BaAg$_2$Sn$_2$ (0 0 1) surface (I4/mmm), top layer Ba, then Sn | DFT (r2SCAN) | vacuum work function: 2.0 eV
MgZn$_2$S$_3$ (Imm2), sulfur self-interstitial (S$_{i}$), in the growth that favours it most | r2SCAN with HSE06 band edges (remark: further charges may be stable) | formation energy in the +2 charge state with the Fermi level at the valence band maximum: 1.08 eV | formation energy in the 0 charge state with the Fermi level at the valence band maximum: 1.79 eV | formation energy in the -2 charge state with the Fermi level at the valence band maximum: 8.57 eV
Zr$_3$GeO$_8$ (I-42m), vacant zirconium site (Va$_{Zr}$), site 4d at 0 0.5 0.25, in the growth that favours it most | r2SCAN with HSE06 band edges | ΔH$_f$ (E$_F$ = E$_{VBM}$ + E$_g$/2): 2.86 eV
breithauptite (NiSb) (P63/mmc), (10-11) surface, ending in half a plane of Ni over Sb | DFT (r2SCAN) | azimuthally averaged tensile surface stress: 0.5 N/m
alpha-quartz GeO2 (P3121), S on O's site | DD-RSH-CAM (remark: further charges may be stable) | transition level ε(+/4+) measured from the VBM: 3.14 eV | transition level ε(+/4+) measured down from the CBM: 5.42 eV | transition level ε(0/+) measured from the VBM: 3.20 eV | transition level ε(0/+) measured down from the CBM: 5.36 eV
InTeI (1 0 0) surface (P2$_1$/c), top layer I, then Te, from the bulk band edges | hybrid DFT (HSE06) | CBM depth below vacuum: 4.1 eV
MgGa$_2$SnAs$_4$ (I-42m), gallium-on-tin antisite (Ga$_{Sn}$), in the growth that favours it most | r2SCAN+rVV10 with HSE06 band edges | formation energy in the +1 charge state with the Fermi level at the valence band maximum: 1.31 eV | formation energy in the 0 charge state with the Fermi level at the valence band maximum: 0.99 eV | formation energy in the -1 charge state with the Fermi level at the valence band maximum: 1.01 eV
LuV2O6 (P-1), (001) surface, ending in O over O and V | r2SCAN+U | outward relaxation of surface O atoms relative to the slab center: -0.12 Å
K3BAs2 (C2/c), B on As's site, in the growth that favours it most | r2SCAN+rVV10 with HSE06 band edges | ΔH$_f$ (E$_F$ = E$_{VBM}$ + E$_g$/2): 3.04 eV
CrO$_2$F$_2$ (1 0 0) surface (P2$_1$/c), top layer F, then F and Cr, from the bulk band edges | hybrid DFT (HSE06) | VBM depth below vacuum: 9.9 eV
ordered Mg$_{0.75}$Cd$_{0.25}$Se (2 1 0) surface (P-43m), top layer a half-occupied layer of MgCd, then 2 Se | r2SCAN+rVV10 | outward relaxation of surface Cd atoms relative to the slab center: -0.58 Å | outward relaxation of surface Mg atoms relative to the slab center: -1.35 Å
L10 NiPt (P4/mmm), (101) surface, ending in NiPt over NiPt | DFT (r2SCAN) | outward relaxation of surface Ni atoms relative to the slab center: -0.01 Å | outward relaxation of surface Pt atoms relative to the slab center: -0.01 Å
Li$_5$ReO$_6$ (C2/m), nitrogen incorporated on the oxygen sublattice (N$_{O}$), site 4i at 0.27 0 0.73 | r2SCAN with HSE06 band edges | 0–0 transition energy for electron capture starting from charge state 0: 1.87 eV | reorganisation energy λ for electron capture by a centre of charge 0: 1.21 eV | mean energy of the phonons coupled to electron capture by a center of charge 0: 55 meV | Huang–Rhys factor (lower bound) for electron capture in the 0 charge state: 22.1 | classical energy barrier to non-radiative electron capture by the defect in charge state 0: 0.09 eV
wurtzite ZnO (P63mc), vacancy of Zn next to a vacancy of Zn | hybrid DFT (HSE06) (remark: v_Zn–v_Zn(-4) may not be converged) | transition level ε(4−/3−) measured from the VBM: 2.46 eV | transition level ε(4−/3−) measured down from the CBM: 0.07 eV
Cu$_2$CdSiSe$_3$S (0 1 0) surface (Cm), top layer Cu, then Se | DFT (r2SCAN) | specific surface energy: 0.5 J m-2
orthorhombic BeSiN$_2$, iron incorporated on the beryllium sublattice (Fe$_{Be}$), in the growth that favours it most | r2SCAN with HSE06 band edges | formation energy in the -3 charge state with the Fermi level at the valence band maximum: 19.57 eV
ThPS (1 0 0) surface (P4/nmm), top layer a half-occupied layer of ThPS, then ThPS | DFT (r2SCAN) | azimuthally averaged tensile surface stress: 0.9 N/m
ordered Sr$_{0.75}$Ca$_{0.25}$O (Cmmm), calcium self-interstitial (Ca$_{i}$) | hybrid DFT (HSE06) (remark: further charges may be stable) | transition level ε(+/2+) measured from the VBM: 4.72 eV | transition level ε(+/2+) measured down from the CBM: 0.09 eV | transition level ε(0/+) measured from the VBM: 4.79 eV | transition level ε(0/+) measured down from the CBM: 0.02 eV
BiPaS4 (C2/m) | r2SCAN+rVV10 | E$_f$: -1.2 eV per atom
ScAlO3 perovskite (Pnma), Mg on Al's site | r2SCAN with HSE06 band edges (remark: further charges may be stable) | no. of unpaired electrons for defect charge 0: 1 | no. of unpaired electrons for defect charge -1: 0.00
ZnTe, phosphorus–vacancy defect pair (P$_{Te}$–Va$_{Te}$) | DFT (r2SCAN) (remark: the host may rearrange around P_Te–v_Te(-1); P_Te–v_Te can rearrange into a lower defect; v_Te can rearrange into a lower defect) | pairing energy for (P$_{Te}$-Va$_{Te}$)[−] formed from P$_{Te}$[−] + Va$_{Te}$[0] (positive if bound): 0.22 eV
sinoite (Si$_2$ON$_2$), arsenic incorporated on the silicon sublattice (As$_{Si}$), in the growth that favours it most | r2SCAN with HSE06 band edges (remark: further charges may be stable) | ΔH$_f$ (E$_F$ = E$_{VBM}$ + E$_g$/2): 4.40 eV
ordered Mg$_{0.75}$Hg$_{0.25}$S (Pmn2$_1$), sulfur-on-mercury antisite (S$_{Hg}$) | hybrid DFT (HSE06) | transition level ε(2+/3+) measured from the VBM: 0.03 eV | transition level ε(2+/3+) measured down from the CBM: 3.19 eV | transition level ε(+/2+) measured from the VBM: 0.48 eV | transition level ε(+/2+) measured down from the CBM: 2.74 eV | transition level ε(0/+) measured from the VBM: 0.86 eV | transition level ε(0/+) measured down from the CBM: 2.36 eV
m-ZrO$_2$, magnesium–yttrium defect pair (Mg$_{Zr}$–Y$_{Zr}$) | hybrid DFT (HSE06) (remark: the host may rearrange around Mg_Zr–Y_Zr(+2); shallow levels aren't counted) | highest stable q: 2 e
Sr$_2$Bi$_2$O$_2$Se$_3$ (C2/m), tin incorporated on the bismuth sublattice (Sn$_{Bi}$) | r2SCAN with HSE06 band edges (remark: further charges may be stable) | 0–0 transition energy for electron capture starting from charge state 0: 1.27 eV | reorganisation energy λ for electron capture by a centre of charge 0: 0.47 eV | mean energy of the phonons coupled to electron capture by a center of charge 0: 24 meV | Huang–Rhys factor (lower bound) for electron capture in the 0 charge state: 19.8 | classical energy barrier to non-radiative electron capture by the defect in charge state 0: 0.34 eV | emission peak energy for radiative electron capture in charge state 0: 0.80 eV
Ca2Pt4Ge3Si (P-4m2), (112) surface, ending in PtGe over Ca2Pt2GeSi | DFT (r2SCAN) | specific surface energy: 1.0 J m-2
α-quartz SiO2 (P3221), Al on Si's site next to F on O's site | PBE0 | transition level ε(0/+) measured from the VBM: 0.46 eV | transition level ε(2−/0) measured from the VBM: 7.12 eV
Ag$_6$SiO$_4$(SeO$_4$) (I4$_1$/amd), oxygen self-interstitial (O$_{i}$), in equilibrium with the phases into which the crystal would decompose | r2SCAN with HSE06 band edges | formation energy in the -2 charge state with the Fermi level at the valence band maximum: 4.07 eV
MgAs$_4$ (P4$_1$2$_1$2), selenium incorporated on the arsenic sublattice (Se$_{As}$), site 8b at 0.02 0.9 0.13, in the growth that favours it most | r2SCAN with HSE06 band edges | ΔH$_f$ (E$_F$ = E$_{VBM}$ + E$_g$/2): 1.37 eV
Ir3Si4 (Pnma), (001) surface, ending in Si over Ir (out of IrSi), half a plane of Ir, Si, Si, Si (out of IrSi), Ir and Si | DFT (r2SCAN) | outward relaxation of surface Si atoms relative to the slab center: -0.31 Å
Ni0.75Co0.25O (Fm-3m), random alloy | r2SCAN+U | mixing enthalpy: 3.1 meV/atom | regular solution parameter Ω: 0.033 eV per shared site | ρ: 6.69 g/cm³ | V/V$_{Vegard}$ − 1: 0.0 %
padmaite (BiPdSe), (1 1 0) face, top layer Se, then Pd | DFT (r2SCAN) | outward relaxation of surface Se atoms relative to the slab center: -0.02 Å